Simulation summary

A Pt_i center in monoclinic Al7BN8 in Cm, monoclinic (an ordered alloy) was studied in r²SCAN with HSE06 band edges (remark: a lower state may be missing; such peaks were too low in GaN), where its luminescence peak if a centre of charge +1 captures an electron radiatively equals 2.79 eV.
Within PBEsol on HSE06 geometries, an O vacancy with added 2 H (charge +2; 5.1 Å into the amorphous InGaZnO4 from the interface; nearest its centre are H at 1.3 Å, H at 1.4 Å and O at 1.8 Å) in a stack of amorphous HfO2 on an amorphous InGaZnO4 substrate (remark: atoms' shifts narrowly missed their lab check; one small model of the interface; includes a wider rearrangement of the stack; the passivant doesn't stay bonded at the defect) is found to have an initial-state In 3d XPS shift produced by the defect at a single atomic site 3.6 Å from its center of 0.81 eV, an initial-state O 1s core-electron binding energy shift (ΔCEBE) induced by the defect on one atom lying 3.7 Å from its centre, the lower in value of 2 classes at that radius of 0.15 eV, a defect-induced O 1s BE shift without final-state effects (one atom 3.7 Å from the defect center, higher signed value of the 2 site types there) of 0.29 eV, an initial-state In 3d XPS shift produced by the defect at a single atomic site 3.9 Å from its center of 0.68 eV, an initial-state Zn 2p XPS shift produced by the defect at a single atomic site 4.0 Å from its center of 0.63 eV and an initial-state O 1s core-electron binding energy shift (ΔCEBE) induced by the defect on one atom lying 4.1 Å from its centre, the lower in value of 2 classes at that radius of 0.58 eV.
Within HSE06//r²SCAN+rVV10, the reaction O(surface) + F2(g) → 2 F(surface) + 1/2 O2(g) on rearranged bare monoclinic ZrO2(001) after replacement of 11.2 O/nm² with 2 F each (1.07 nm² cell) (remark: not checked against measurements; a rebuilt layer, which a real surface needn't reach) is found to have an integral reaction energy at this coverage, averaged from zero coverage of -4.88 eV.
Zr on Mo's site beside an adatom of H in free-standing monolayer 2H-MoSe2 was studied in r²SCAN+rVV10 (remark: the same atoms are lower as another defect; not checked against measurements), where its pairing energy (neutral pair from neutral constituents, positive if bound) equals 1.34 eV.
the reaction RhCl(CO)2* → RhCl(CO)* + CO* on Al/Rh-terminated RhAl(110) precovered with 15.8 Rh per nm² (1.01 nm² cell) was studied in r²SCAN+rVV10//rev-vdW-DF2 (remark: the same calculation in rev-vdW-DF2 missed its lab check on clean surfaces' barriers; the surface itself rearranges), where its E_TS − E_IS, with the adsorbed reactant as initial state equals 0.22 eV and its TS energy vs. gas-phase reactant equals -4.32 eV.
An O atom (bonded to 4 In; 2.80 Å from the defect) at interstitial H (charge +1; as a hydroxyl; nearest metals Zn at 2.4 Å, In at 2.6 Å, In at 2.7 Å, In at 2.8 Å and Zn at 2.8 Å) in a-InZnO (In:Zn = 5:1) was studied in r²SCAN (remark: such values missed their lab check; a learned potential made the glass), where its ¹⁷O quadrupolar coupling constant C_Q equals 3.87 MHz and its electric field gradient asymmetry parameter equals 0.66.
A Cr_i center in rhombohedral Bi2Se3 in R-3m, rhombohedral was studied in r²SCAN+rVV10 with HSE06 band edges (remark: a lower state may be missing; this method missed its lab check on levels), where its ZPL of the conduction-band-to-defect transition (initial charge state +3) equals 0.42 eV, its E_rel (e⁻ capture at q = +3) equals 0.20 eV and its classical CC-diagram barrier to nonradiative electron trapping by a defect of charge +3 equals 0.07 eV.
The reaction Cl* → Cl(g) (desorption of a radical) at a surface In atom at the trench's edge on otherwise adsorbate-free β2(2×4) InAs(001) (a neighbouring As bears nothing, 2.96 nm² cell) was studied in r²SCAN+rVV10 (remark: not checked against measurements), where its calculated desorption energy equals 2.81 eV.
a freestanding ZrO2 membrane with (100) faces and 6 cation layers, derived from the polar oIII polymorph (Pca2_1) (polar axis c, 1×2 cell, bare, doped with 1 Ba for Zr and 1 O vacancy per 51 Å² cell, dopants in the middle layers) was studied in one-shot HSE06 on r²SCAN+rVV10 orbitals and geometries (remark: not checked against measurements; the k-mesh can miss a band edge), where its surface ionization potential on the side where the vacuum level lies higher equals 8.34 eV, its ionization energy of the surface with the lower vacuum level equals 7.52 eV, its electron affinity χ on the side with the higher vacuum level equals 3.85 eV, its electron affinity (EA) on the lower-vacuum-level side equals 3.03 eV and its computed band gap E_g (counting any surface states) equals 4.49 eV.
Within r²SCAN, an O atom (bonded to 3 Ga; 3.04 Å from the defect) at an O vacancy (charge 0; the missing O was bonded to 1 In and 2 Ga; nearest metals Ga at 1.5 Å, In at 1.9 Å, Ga at 2.4 Å, In at 3.2 Å and Ga at 3.6 Å) in amorphous In-Ga oxide (In:Ga = 1:2) (remark: such values missed their lab check; a learned potential made the glass) is found to have a ¹⁷O quadrupolar coupling constant C_Q of 5.47 MHz and an electric field gradient asymmetry parameter of 0.44.
Within optB86b-vdW on r²SCAN geometries, a Pt_Si center in orthorhombic RhSi in Pnma, orthorhombic (rich limits set by the pure elements or spontaneous vacancies, ignoring other compounds) (remark: not checked against measurements) is found to have a defect formation energy of dissolved Pt, Rh-rich chemical potentials, bulk Pt reference of 1.33 eV and a defect formation energy of dissolved Pt, Si-rich chemical potentials, bulk Pt reference of 2.90 eV.
Within HISS + transition-state theory with a kT/h prefactor, a threefold-coordinated Ge atom with one dangling bond and three Ge neighbours, near the interface between HfO2 and Ge(001) (0.7 Å into the Ge from interface 2, the lower (001) face of Ge against HfO2, total charge 0, reaction: Ge-H → bare Ge + H in a nearby bond) (remark: one path at one site in one model; not checked against measurements) is found to have a base-10 logarithm of the zero-point-corrected forward rate in s⁻¹ at 125 °C of -13.2, a base-10 logarithm of the zero-point-corrected forward rate in s⁻¹ at 400 °C of -2.3, a log10 of the ZPE-corrected reverse rate constant in s⁻¹ at 125 °C of 6.0 and a log10 of the ZPE-corrected reverse rate constant in s⁻¹ at 400 °C of 9.1.
Within PBEsol on rescaled r²SCAN geometries, an additional Cl atom in a-Ta50Si20N30 (in one cell, at the highest saddle of the easiest endless path, with nearby atoms Si 2.26, Ta 2.39, Ta 2.45, Si 2.46, Ta 2.47, Ta 2.65 Å away, without zero-point energy) (remark: not checked against measurements; a lower path may have been missed; for H in metallic glasses such barriers are mostly above the measured ones; a learned potential made the glass) is found to have a permeation activation energy (per atom, referenced to gas-phase Cl2) of 4.53 eV.
Within r²SCAN, a Ta_Ga center in zinc-blende GaAs (charge +2) is found to have a nearest-neighbor Ta–As distance (4 As atoms) of 2.48 angstrom and a k_stretch(Ta–As) for the 4 nearest As atoms of 10.0 eV/Å².
Within HSE06, the (Hf_Al–H_i) defect complex in wurtzite AlN (in its lowest form at each charge) (remark: a charge isn't stable at this strain; not checked against measurements) is found to have a thermodynamic transition level ε(0/-1) relative to the valence band maximum under +2% biaxial strain in the (001) plane of 5.237 eV.
oxygen vacancy near the SiO2/Si(001) interface (1.3 Å into the amorphous SiO2 from interface 1, total charge 0, reaction: Si-Si + HF → Si-F + H-Si) was studied in HISS (remark: one path at one site in one model; not checked against measurements), where its forward activation energy equals 1.63 eV, its back-reaction barrier, E_b,rev equals 3.20 eV and its reaction energy equals -1.58 eV.
the gas-phase ligand exchange HfI4 + Ga(CH3)3 → Hf(CH3)I3 + Ga(CH3)2I was studied in collision-limit rate theory on ωB97M-V//ωB97X-D3(BJ) (remark: not checked against measurements; no saddle was found, and the real rate may be far lower), where its base-10 logarithm of an upper bound on the probability of reaction per collision (100 °C, high-pressure limit) equals -0.4, its base-10 logarithm of an upper bound on the probability of reaction per collision (200 °C, high-pressure limit) equals -0.2, its base-10 logarithm of an upper bound on the probability of reaction per collision (300 °C, high-pressure limit) equals -0.1 and its base-10 logarithm of an upper bound on the probability of reaction per collision (400 °C, high-pressure limit) equals -0.1.
Within harmonic transition-state theory on optB88-vdW//rev-vdW-DF2, dissociation of adsorbed cyclo[C(CH2)CHCHCHCH] into cyclo[C(CH)CHCHCHCH]* and H* on Ir(100) (remark: the same calculation in rev-vdW-DF2 missed its lab check on barriers) is found to have a log10 of the rate constant of the forward reaction in s⁻¹ at 200 °C of 4.8, a log10 of the rate constant of the forward reaction in s⁻¹ at 300 °C of 6.2, a log10 of the rate constant of the forward reaction in s⁻¹ at 400 °C of 7.2, a log10(k_rev/s⁻¹) at 300 °C, per site at unit coverages of 7.0 and a reactive sticking coefficient at 300 °C (log10) of 0.0.
Within rev-vdW-DF2, the reaction CH2CC* → CHCC* + H* on Al/Cu-terminated θ-CuAl2(101) (remark: not checked against measurements; the surface itself rearranges) is found to have a ΔE_rxn (species adsorbed separately) of 0.39 eV.
Be migration by the vacancy mechanism in Ni2Al3 in P-3m1 (on Al's site, paired with a vacancy of Al, rich limits set by the pure elements or spontaneous vacancies, ignoring other compounds) was studied in optB86b-vdW on r²SCAN geometries (remark: the same calculation in r2SCAN missed its lab check; an upper bound; diffusion in real samples may be far faster), where its activation energy of diffusion with equilibrium vacancies, Ni-rich equals 2.85 eV and its activation energy of diffusion with equilibrium vacancies, Al-rich equals 3.88 eV.
Within ωB97X-D3(BJ), the gas-phase abstraction SiCl(CH3)3 + NH2 → SiCl(CH2)(CH3)2 + NH3 is found to have an entropy of activation at 298 K with respect to the free reactants (doublet channel, 1 bar standard state) of -130.3 J/(mol K) and a ΔZPVE from the separated reactants to the doublet TS of -2.4 kJ/mol.
Cd on Te's site in zinc-blende CdTe in F-43m (charge +2, atom: Cd with 4 Cd at 3.32 to 3.44 Å, part of the defect) was studied in HSE06 ΔSCF on r²SCAN geometries (remark: such values missed their lab check, which had only other elements), where its Cd 3d binding energy shift with respect to the pristine bulk equals 1.35 eV.
Within r²SCAN+rVV10, a bilayer of BiTeBr (Te-Bi-Br from the bottom) on BiTeBr (Br-Bi-Te from the bottom) with its upper layer shifted 5/12 of the cell's long diagonal from AcB BaC stacking (sites lettered from the bottom, anions in capitals, AcB CbA is at 1/3) (remark: not checked against measurements) is found to have an energy relative to the AcB CbA stacking of 9.36 meV per unit cell and a distance from the top atomic plane of the lower layer to the bottom atomic plane of the upper layer of 3.437 angstrom.
Within rev-vdW-DF2//r²SCAN+rVV10, the reaction O-Fe(C5H5)* + H2S → O-Fe(SH)* + CpH (co-reactant's ligand exchange; following O-H* + FeCp2 → O-Fe(C5H5)* + CpH; the grafted Fe is bonded to one O and one OH of the surface) on hydroxylated α-cristobalite SiO2(101) with 4.9 single silanols per nm² (1.63 nm² cell) (remark: not checked against measurements) is found to have an energy of adsorption before reaction, with negative values for bound states of -0.49 eV, a ΔE_rxn from the separated reactants to the separated products of 0.15 eV, an E_rxn at the most stable site found (separated products vs. separated reactants) of 0.03 eV, a reaction energy to the adsorbed product state, referenced to the separated reactants, before desorption of -0.89 eV and a desorption energy of the volatile product of 1.04 eV.
Within optB86b-vdW on r²SCAN geometries, W diffusion via vacancies in orthorhombic Ni2Si in Pnma, orthorhombic (on Ni's site, paired with a vacancy of Ni, axes b < a < c) (remark: not checked against measurements) is found to have an E_b(solute–vacancy), with E_b > 0 for attraction of 0.15 eV.
A Ge atom (bonded to 1 F at 1.73 Å, 2 O at 1.75 Å and 1 Ge at 2.43 Å; bonded to the added F; 0.9 Å into the amorphous GeO2 from the interface) at a Ge dangling bond (backed by two O and one Ge) with added F (charge 0; 1.7 Å into the amorphous GeO2 from the interface) in a stack of GeO2/Ge(001) (model 2) was studied in PBEsol ΔSCF on HSE06 geometries (remark: atoms' shifts narrowly missed their lab check; one small model of the interface), where its Ge 2p binding energy shift with respect to the same atom without the defect equals 0.33 eV, its Ge 2p binding-energy shift excluding final-state screening, vs. the same atom with no defect equals 0.16 eV and its contribution of final-state screening to the germanium 2p XPS shift compared with the same atom without the defect equals 0.17 eV.
An O atom (bonded to 3 Ga; 2.93 Å from the defect) at an O vacancy holding two H (charge +2; as one H on metal and a hydroxyl; the missing O was bonded to 1 In and 2 Ga; nearest metals Ga at 1.8 Å, Ga at 1.9 Å, In at 2.5 Å, Ga at 3.2 Å and Ga at 3.6 Å) in amorphous In-Ga oxide (In:Ga = 1:5) was studied in r²SCAN (remark: such values missed their lab check; a learned potential made the glass), where its ¹⁷O quadrupolar coupling constant C_Q equals 5.91 MHz and its electric field gradient asymmetry parameter equals 0.22.
B on Si's site near the interface of SiO2 on the polar faces of 4H-SiC (1.5 Å into the amorphous SiO2 from interface 2, the C face, (000-1), of 4H-SiC against SiO2, at a site bonded to 1 C + 3 O) was studied in HISS (remark: one site in one model; the same calculation in HSE06 missed its lab check), where its defect effective U parameter centered on charge state 0 equals 1.10 eV.
An Au_i center in 4H-SiC (4H polytype, charge +1, no free-carrier scattering, 1e20 defects/cm³, 300 K, relaxation-time approximation) was studied in r²SCAN + T-matrix and Boltzmann transport (remark: this method missed its lab check on dopants that give free carriers; the defect's scattering is probably a little low; rough, as a distortion around the defect is nearly unstable; its structure depends on the supercell's size), where its phonon frequency at 50% thermal conductivity accumulation equals 6.1 THz and its MFP at the 50% point of the phonon thermal conductivity accumulation function equals 79 nm.
the fourth transition state in the aqueous cleavage of the Si-N bond of Si(NH2)F2-N(SiH3)2 (a cluster model of silicon nitride) by HF with HCl (3 further explicit waters, etchant at 1 mol/L, its parts already together, associative path; at this point: H transfer) was studied in B3LYP-D4/C-PCM, where its r(Si–N_leaving) equals 2.000 angstrom and its imag. freq. (abs. value) equals 350 cm-1.
The (Mn_Ga–v_Ga) defect complex in α-GaN (charge -2, spin 3/2, about Cs symmetry, nucleus: Ga with 4 N at 1.92 to 1.96 Å, 3.17 Å from the atom with the most spin, mean of 2 alike) was studied in DD-PBE0 on HSE06 geometries (remark: may be spin-contaminated; the isotropic part lacks core polarization), where its isotropic hyperfine parameter a(⁶⁹Ga) equals 47.9 MHz and its Ga-69 dipolar hyperfine constant A_dip (A∥ = A_iso + 2A_dip) equals 2.41 MHz.
An O atom (bonded to 2 Ga and 1 Zn; 3.78 Å from the defect) at interstitial H (charge +1; as a hydroxyl; nearest metals Zn at 2.3 Å, Zn at 2.4 Å, Ga at 2.5 Å, Zn at 2.8 Å and Zn at 3.0 Å) in amorphous Ga-Zn oxide (Ga:Zn = 1:2) was studied in LAK on r²SCAN geometries (remark: such values missed their lab check; a learned potential made the glass), where its ¹⁷O quadrupolar coupling constant C_Q equals 4.14 MHz.